NH2 adlayer on the Al-terminated Al3Ta (110) facet, lateral cell area: 1.4 nm² / r2SCAN+rVV10//rev-vdW-DF2 (remark: not checked against measurements; the surface itself rearranges) / average formation energy per adsorbed species at 8.6 per square nanometre, relative to NH3 and H2 in the gas phase -0.88 eV / average formation energy per adsorbed species at 11.5 per square nanometre, relative to NH3 and H2 in the gas phase -0.78 eV / average formation energy per adsorbed species at 12.9 per square nanometre, relative to NH3 and H2 in the gas phase -0.70 eV